Simulation summary

a-InGaZnO4 with OH coverage of 6.9 nm⁻², surface Ga atom (bonded to 3 O, and to C of the adsorbate; 1.9 Å below the adsorbate-free surface's top heavy atom) beside reacted AlMe3 (split into C2H6Al (on O) and CH3 (on Ga)), θ = 0.86 nm⁻² / PBEsol ΔSCF on r2SCAN+rVV10 geometries (remark: its lab check passed, but had no case like this; one small patch, and a learned potential made the glass; the surface is metastable, as it has a lower form; its calibration, in a metal, may not carry over; other products may be lower) / core-level Ga 2p3/2 binding energy (from the vacuum level of the adsorbate-free surface, calibrated to one measured line) 1121.44 eV